DFT results

r²SCAN+rVV10 gives amorphous Sn68Hf23Zn9 oxide (remark: a learned potential made the glass) a mass density (ρ) of 7.155 g cm⁻³, a Young's modulus of 130 GPa, a mean cation coordination number of 5.85, a mean bond length of 2.071 angstrom and an energy of formation from the elements of -2.19 eV atom⁻¹.

r²SCAN predicts that amorphous Co85B10Fe5 (remark: a learned potential made the glass) has a mass density (ρ) of 8.591 g cm⁻³, an average coordination number of 12.3, a mean bond length of 2.454 angstrom and an energy of formation from the elements of 0.0720 eV atom⁻¹.